{"compound": "W2Ta5C7", "space_group": "R-3m", "system": "+2% uniaxial strain along [1-100], other dimensions held", "method": "PET-OMat-S (machine-learned potential)", "strain energy [meV atom⁻¹]": 7.098, "applied uniaxial stress (σ > 0 for tension) [GPa]": 9.822}
{"compound": "La2MnFeO6", "space_group": "P4/mmm", "method": "vdW-DF-cx", "remark": "doubtful: it includes the strain energy of another functional's geometry", "E_f [eV atom⁻¹]": -2.8}
{"compound": "CrRb2F6", "space_group": "Fm-3m", "system": "+1% biaxial strain in the (001) plane", "method": "DFT-PBE", "remark": "doubtful: the average over energy may be far from the value at the Fermi level itself, and can even change the other way", "density of electronic states g(E) within roughly 0.2 eV on either side of the Fermi level [states/eV per atom]": 0.834}
{"compound": "CoFeCaO4", "space_group": "Pmmn", "method": "PBE+U", "cell parameter a [angstrom]": 5.856, "b-axis length [angstrom]": 11.09, "c-axis lattice parameter [angstrom]": 5.048}